Simulation summary

According to r2SCAN, CuHf4P [P4/mcc, tetragonal] has a C11 of 218 GPa, a C12 of 116 GPa, a C13 of 101 GPa, a C33 of 212 GPa, a C44 of 73.4 GPa and a C66 of 45.5 GPa.

According to r2SCAN+U, Cs2CoP4O12 [P21/c] has a V_zz(Co) of 9.28 ×10²¹ V/m², a η of the EFG at Co of 0.45, a Co NQCC (absolute value) of 94.2 MHz and a frequency of the uppermost Co NQR line of 19.8 MHz.

According to r2SCAN, BaPt4B4 [I4/m] has an intraband plasma frequency of 3.46 eV, a root-mean-square Fermi velocity of 5.92 ×10⁵ m/s, a product of electrical resistivity ρ and carrier mean free path λ of 25.0 ×10⁻¹⁶ Ω m², an ω_p,min of 2.68 eV, a largest principal plasma frequency of 4.64 eV and a ρ_0λ along the best axis of 14.5 ×10⁻¹⁶ Ω m².

According to r2SCAN shifted to the HSE06 gap, IrIn2O6 [Pnnm, orthorhombic] has a n_a(589 nm) of 2.76, an index of refraction for b-polarized light (589 nm) of 4.75 and a n_c(589 nm) of 2.41.

At the r2SCAN level, Pt2RuLa3 [P4/mmm, tetragonal] shows a nearest-neighbour La–Ru distance of 3.10 Å and a nearest-neighbour La–Pt distance of 3.13 Å.

According to r2SCAN, PdCaTe [P6_3mc, hexagonal] has a C11 of 127 GPa, a C12 of 90.2 GPa, a C13 of 23.7 GPa, a C33 of 63.0 GPa and a C44 of 19.7 GPa.

According to r2SCAN, Ga4Ir4LaCa [P4/mmm, tetragonal] has an imaginary part of the interband dielectric function at 3 eV of 13 and an imaginary part of the interband dielectric function at 5 eV of 7.8.

According to r2SCAN, CuCa2Sr3 [Immm, orthorhombic] has a Cu NQCC (absolute value) of 5.81 MHz and a frequency of the uppermost Cu NQR line of 3.32 MHz.